* RhSbSe (P2<sub>1</sub>3, cubic), Ge<sub>Sb</sub> center, 1 out of 16: PBEsol (remark: doubtful) substitutional energy 0.8 eV
* In<sub>3</sub>N<sub>2</sub>P (P1, triclinic), O<sub>N</sub> center (site 3 of 4), 1 out of 8: HSE06 (remark: doubtful: it includes the strain energy of another functional's geometry) substitutional energy -2.4 eV